BaCaCu2Si2 [P-3m1] by DFT-r2SCAN => phonon-limited resistivity at 300 K 22.5 μΩ cm
Sc<sub>3</sub>GeS<sub>2</sub> [P-3m1] by DFT-PBEsol => phonon-limited resistivity at 300 K 41.5 μΩ cm
Al<sub>3</sub>Cu<sub>4</sub>Ag [P3m1] by DFT-PBEsol => phonon-limited resistivity at 300 K 10.8 μΩ cm
Cu<sub>2</sub>VZrGe<sub>4</sub> [P4mm], with the lattice vectors of NbVCu<sub>2</sub>Ge<sub>4</sub> by DFT-r2SCAN => phonon-limited resistivity at 300 K 28.1 μΩ cm
La2Ni2GeP [P-6m2] by DFT-PBEsol => phonon-limited resistivity at 300 K 55.6 μΩ cm
InMgZr<sub>2</sub> [Pmmm] by DFT-r2SCAN => phonon-limited resistivity at 300 K 26.5 μΩ cm
Rh<sub>2</sub>Mo [Cmcm], with the lattice vectors of MoPd<sub>2</sub> by DFT-PBEsol => phonon-limited resistivity at 300 K 28.7 μΩ cm
MgAu2Zn [P4/mmm] by DFT-r2SCAN => phonon-limited resistivity at 300 K 8.0 μΩ cm